Simulation summary

We ran DFT (PBEsol) on a Zr dopant on a vanadium site in TiV₂Pt₉ (P4/mmm) (sublattice concentration 1/8) and found that its density of states within about 0.4 eV of the Fermi energy is 0.842 states/eV per atom, its spin polarization near the Fermi level is 58.41 %, its net μ_spin per cell is 9.678 Bohr magnetons and its maximum local spin moment is 1.557 Bohr magnetons.

When a Ge dopant on a Cu site in CaCu₂O₃ (Pmmn) (sublattice concentration 1/16) is calculated with r2SCAN meta-GGA, the a-axis length is 4.236 Å, the b-axis length is 9.832 Å, the c-axis lattice parameter is 3.569 Å, the average distance from the dopant site to its 4 nearest neighbors is 1.846 Å and the atomic volume change ΔΩ/Ω0 is 1.476 %.

When a Na dopant on a Zr site (13-fold site) in Zr₆CoSn₂ (P6̄2m) (sublattice concentration 1/18) is calculated with HSE06 hybrid DFT (remark: doubtful: it includes the strain energy of another functional's geometry), the substitution energy E_sub is 1.98 eV.

When the (100) surface of BaSrRu2O6 (I-42m) (8.3 Å film) is calculated with HSE06 hybrid DFT (remark: doubtful: it includes the strain energy of another functional's geometry), the surface energy γ is 0.98 J m⁻².

When a (1 1 1)-oriented Ba₂OsH₆ surface (Fm3̄m) (18.4-Å-thick slab) is calculated with N12-SX, the computed min. direct gap is 1.929 eV.

We ran HSE06 hybrid DFT on HfW₂TiSi₄ (Pm) and found that its density of states within about 0.4 eV of the Fermi energy is 0.225 states/eV per atom.

When the (100) surface of TbAgTe2 (P-421m) (6.9 Å film) is calculated with DFT (PBEsol) (remark: not the ground state), the mean nearest-neighbour distance is 2.804 Å, the film thickness (nucleus to nucleus) is 6.814 Å and the shortest nearest-neighbor distance is 2.699 Å.

When Nb₂RhCo₂ (P4/mbm) is calculated with SevenNet-0 (machine-learned potential) (remark: without LO-TO splitting), the top zone-centre optical mode is 284 cm⁻¹.

We ran HSEsol on the (001) surface of Ta2NbW3Mo6 (Immm) (20.1 Å film) and found that its computed VBM–CBM gap is 0.00 eV.

When a neutral Pt vacancy in Ba2PtGa (R3m) (28-atom cell) is calculated with HISS, the density of states within about 0.4 eV of the Fermi energy is 0.779 states/eV per atom.

When a slab model of the (100) surface of Ti₅Sn (~8 Å thick) is calculated with HSE06 hybrid DFT, the computed VBM–CBM gap is 0.00 eV.

When MgHgTe2 (I-42d) is calculated with DFT (PBEsol), the elastic stiffness constant C13 is 33.75 GPa, the elastic stiffness constant C33 is 49.79 GPa, the elastic stiffness constant C44 is 17.88 GPa, the Poisson's ratio from the Hill-averaged bulk and shear moduli is 0.353, the longitudinal sound speed in the polycrystalline material is 3.067 km/s and the S-wave velocity of the polycrystalline material is 1.460 km/s.

We ran DFT (PBEsol) on a (0 0 1)-oriented Ni₃Bi₂Te₂ surface (C2/m) (11.5-Å-thick slab) and found that its WF is 4.30 eV.

We ran r2SCAN meta-GGA on a Ga dopant on a Si site in Rh₂CuSi (P4/mmm) (sublattice concentration 1/8) and found that its substitution energy E_sub is 0.61 eV.

We ran DD-RSH-CAM on FeSi₂ (iron disilicide) (Cmce) and found that its computed maximum gap around the Fermi energy is 1.424 eV and its computed occupied-unoccupied gap is 1.424 eV. When it is measured, the band gap is 0.88 eV (thermal gap extrapolated to 0 K, intrinsic resistivity).

We ran HSE06 hybrid DFT on a (1 1 0)-oriented Ti₂NbSn surface (Ama2) (8.5-Å-thick slab) (remark: doubtful: it includes the strain energy of another functional's geometry) and found that its surface energy γ is 1.81 J m⁻².

We ran vdW-DF2 on MoW₃Pt₄ (Fmm2) and found that its mean atomic volume is 16.8 Å3/atom.

We ran EAM (force field) on CoAgAl₂ (P3̄m1) (remark: doubtful: it relaxed to a cell whose proportions differ from the given one's by over 8%; without LO-TO splitting) and found that its top zone-centre optical mode is 287 cm⁻¹.

When the (1 0 0) surface of TlGaSe₂ (thallium gallium selenide) (I4/mcm) (11.9-Å-thick slab) is calculated with DFT-LDA, the ionisation energy is 5.95 eV.

When In9Ga3SbSe11 (P-62m) (middle pair) is calculated with vdW-DF2 (remark: doubtful: it includes the strain energy of another functional's geometry), the binding energy Eb of the defect pair (negative for attraction) is -0.228 eV.

We ran HSE06 hybrid DFT on Ge substituting for P in Ga4PAs3 (P-4m2) (1 in 4) (remark: doubtful: it includes the strain energy of another functional's geometry) and found that its substitution energy E_sub is 1.83 eV.

We ran r2SCAN meta-GGA on a neutral Al-on-Mg antisite defect in CaMgAl₄ (F4̄3m) (48-atom supercell) and found that its average outward movement of the atoms coordinating the defect site is -0.018 Å and its maximum host-atom displacement is 0.031 Å.

We ran r2SCAN meta-GGA on Cd3InGaO6 (R3m) and found that its a-axis length is 3.451 Å and its c-axis lattice parameter is 44.78 Å.

We ran PET-OMat-S (machine-learned potential) on a (1 0 0)-oriented HfV₂P surface (Cmcm) (8.3-Å-thick slab) and found that its surface energy γ is 2.49 J m⁻².